With SevenNet-0 (machine-learned potential), we obtain for AlGa2N3 in #119 (-1.5% (110) biaxial strain) an E(ε) − E(0) of 3.761 meV/atom and an average in-plane normal stress (+ tensile, − compressive) of -3.585 GPa. With r2SCAN, we obtain for Ge5SiW3 in #5 (sheared by +5.4% between the [001] and [010] axes) an E(ε) − E(0) of 14.73 meV/atom and a shear component of the stress tensor of 5.930 GPa. Calculations on NbO6SnTa in #8 (+0.5% (001) biaxial strain) with r2SCAN yield an E(ε) − E(0) of 0.401 meV/atom and an average in-plane normal stress (+ tensile, − compressive) of 0.879 GPa. Calculations on O7Si2SrZr in #5 (biaxially strained by +2% in the (001) plane, cell otherwise fixed) with PBEsol yield an E(ε) − E(0) of 9.904 meV/atom and an average in-plane normal stress (+ tensile, − compressive) of 5.993 GPa. With PET-OMat-S (machine-learned potential), we obtain for BiTi2 in #139 (biaxially strained by +3% in the (100) plane, cell otherwise fixed) an E(ε) − E(0) of 20.00 meV/atom and an average in-plane normal stress (+ tensile, − compressive) of 4.740 GPa. With PBEsol, we obtain for Ga2InP3 in #156 (-0.8% (0001) biaxial strain) an E(ε) − E(0) of 1.705 meV/atom and an average in-plane normal stress (+ tensile, − compressive) of -1.372 GPa. Calculations on ditin trioxide in #14 (-2.25% (001) biaxial strain) with PBEsol yield an E(ε) − E(0) of 9.112 meV/atom and an average in-plane normal stress (+ tensile, − compressive) of -4.748 GPa. Calculations on AlAsGaSb in #160 (sheared by +3% between the [11-20] and [0001] axes) with PET-OMat-S (machine-learned potential) yield an E(ε) − E(0) of 2.184 meV/atom and a shear component of the stress tensor of 0.857 GPa. With PBEsol, we obtain for trigonal lithium metaniobate (sheared by +2.4% between the [0001] and [1-100] axes) an E(ε) − E(0) of 1.101 meV/atom and a shear component of the stress tensor of 1.398 GPa. Calculations on In4P3As in P3m1 (+2.4% uniaxial strain along [0001]) with PBEsol+D3 yield an E(ε) − E(0) of 5.246 meV/atom and a stress along the uniaxial loading direction (positive for tension) of 2.673 GPa. Calculations on BeSeTe4Zn4 in #44 (biaxially strained by +1.5% in the (100) plane, cell otherwise fixed) with r2SCAN yield an E(ε) − E(0) of 4.648 meV/atom and an average in-plane normal stress (+ tensile, − compressive) of 1.836 GPa. Calculations on AuLaSn in #186 (+1% (0001) biaxial strain) with PET-OMat-S (machine-learned potential) yield an E(ε) − E(0) of 2.176 meV/atom and an average in-plane normal stress (+ tensile, − compressive) of 1.314 GPa. Calculations on In3Ru in #136 (+1.2% (110) biaxial strain) with r2SCAN yield an E(ε) − E(0) of 3.503 meV/atom and an average in-plane normal stress (+ tensile, − compressive) of 2.043 GPa. With PBEsol, we obtain for Mg3Te5Zn2 in #119 (uniaxial [001] strain of +2.25%) an E(ε) − E(0) of 1.489 meV/atom and a stress along the uniaxial loading direction (positive for tension) of 0.704 GPa. With PBEsol, we obtain for cubic magnesium dioxide (-2% (001) biaxial strain) an E(ε) − E(0) of 7.692 meV/atom and an average in-plane normal stress (+ tensile, − compressive) of -6.327 GPa. With r2SCAN, we obtain for Cu2In2MgS5 in #8 (+1.5% (010) biaxial strain) an E(ε) − E(0) of 3.597 meV/atom and an average in-plane normal stress (+ tensile, − compressive) of 1.774 GPa. With PBEsol, we obtain for lutetium orthotantalate in #13 (uniaxial [010] strain of +1.6%) an E(ε) − E(0) of 0.970 meV/atom and a stress along the uniaxial loading direction (positive for tension) of 1.519 GPa. With r2SCAN, we obtain for GaAlB2N4 in Amm2 (-1.6% biaxial strain in the (001) plane) an E(ε) − E(0) of 7.131 meV/atom and an average in-plane normal stress (+ tensile, − compressive) of -8.454 GPa. Calculations on Cu2S3Si in #44 (-0.75% (010) biaxial strain) with r2SCAN yield an E(ε) − E(0) of 1.017 meV/atom and an average in-plane normal stress (+ tensile, − compressive) of -1.256 GPa. Calculations on AsClSe in #156 (-1.5% (0001) biaxial strain) with rVV10 yield an E(ε) − E(0) of 3.342 meV/atom and an average in-plane normal stress (+ tensile, − compressive) of -1.480 GPa. With r2SCAN, we obtain for SrMgC2O6 in R-3 (-2% biaxial strain in the (0001) plane) an E(ε) − E(0) of 5.655 meV/atom and an average in-plane normal stress (+ tensile, − compressive) of -3.952 GPa. Calculations on LaSe2 in Immm (+2.25% biaxial strain in the (010) plane, other dimensions held) with r2SCAN yield an E(ε) − E(0) of 9.353 meV/atom and an average in-plane normal stress (+ tensile, − compressive) of 2.125 GPa. Calculations on Cd3Se2Te in P3m1 (+3% biaxial strain in the (0001) plane, other dimensions held) with WC yield an E(ε) − E(0) of 17.60 meV/atom and an average in-plane normal stress (+ tensile, − compressive) of 2.897 GPa. Calculations on FInMoO4 in #12 (uniaxial [001] strain of -1.5%) with PBEsol yield an E(ε) − E(0) of 0.152 meV/atom and a stress along the uniaxial loading direction (positive for tension) of -0.166 GPa.